According to HSE06 on r2SCAN geometries, a Ga atom (bonded to 5 O; 3.53 Å from the defect) at an O vacancy holding one H (charge +1; as H on metal; the missing O was bonded to 2 In and 2 Zn; nearest metals In at 1.9 Å, Zn at 2.0 Å, Zn at 2.4 Å, In at 2.6 Å and Ga at 3.5 Å) in amorphous In-Ga-Zn-O (In:Ga:Zn = 5:1:3) (remark: such values missed their lab check; a learned potential made the glass; the sign means little, as η is near 1) has a nuclear quadrupole coupling constant C_Q of ⁷¹Ga of -12.4 MHz. According to HSE06 on r2SCAN geometries, a Ga atom (bonded to 4 O; 3.09 Å from the defect) at interstitial H (charge -1; as a hydroxyl; nearest metals Ga at 2.6 Å, Ga at 2.6 Å, Ga at 2.8 Å, Ga at 2.8 Å and In at 3.0 Å) in amorphous In-Ga oxide (In:Ga = 1:5) (remark: such values missed their lab check; a learned potential made the glass; the structure isn't a minimum in HSE06; metals trap two of the electrons, and in HSE06 such forms are almost never as stable as charge +1; includes a lasting rearrangement of the glass) has a nuclear quadrupole coupling constant C_Q of ⁷¹Ga of 14.4 MHz.